With r²SCAN+rVV10, we obtain for wurtzite AlN with Lu on 33.3% of the cation sites ((0001) film at 0% biaxial strain, one quasi-random Al32Lu16N48 cell) an average Born effective charge of Al perpendicular to the c axis of 2.63 e, a mean Born dynamical charge of Al along [0001] or [001] (c axis) of 2.75 e, an average Born effective charge of Lu perpendicular to the c axis of 2.85 e, a mean Born dynamical charge of Lu along [0001] or [001] (c axis) of 3.14 e, an average Born effective charge of N perpendicular to the c axis of -2.70 e and a mean Born dynamical charge of N along [0001] or [001] (c axis) of -2.88 e.

Calculations on (0001) cleavage through a layer of substitutional Nb on Co sites in Co (P63/mmc) (Nb coverage 4.78 atoms nm⁻² or 1 per 4 primitive 1×1 cells, no net cell charge, cleavage through a 1.98 Å interlayer gap) with r²SCAN on rescaled PBEsol geometries (remark: not checked against measurements) yield a change in unrelaxed cleavage energy per Nb atom with respect to the pristine crystal of -0.09 eV, a peak tensile stress in unrelaxed cleavage, approximated by the stress at PBEsol's peak-stress opening of 32.2 GPa and a relative change in peak traction with respect to the pure crystal, estimated at the PBEsol peak opening of -7.1 %.

With r²SCAN, we obtain for polar orthorhombic (Pca21) HfO2 with uncompensated vacancies on 3.12% of the O sites ((001) film at -2% biaxial strain, Hf32O62 cell, single domain, axis 1 the long one and 3 along the polarization as counted from fluorite) (remark: not checked against measurements) an elastic stiffness constant C11 of 456 GPa, an elastic stiffness constant C22 of 412 GPa, an elastic stiffness constant C33 of 416 GPa, an elastic stiffness constant C23 of 147 GPa, an elastic stiffness constant C13 of 137 GPa and an elastic stiffness constant C12 of 196 GPa.

With HSE06 on r²SCAN geometries, we obtain for a Zn atom (bonded to 5 O; 3.10 Å from the defect) at an O vacancy (charge +2; the missing O was bonded to 1 In, 1 Ga and 1 Zn; nearest metals Zn at 2.4 Å, In at 2.5 Å, Ga at 2.8 Å, Zn at 3.1 Å and Zn at 3.3 Å) in amorphous In-Ga-Zn oxide (In:Ga:Zn = 1:3:2) (remark: such values missed their lab check; a learned potential made the glass) a C_Q (e²qQ/h) of ⁶⁷Zn of 24.0 MHz.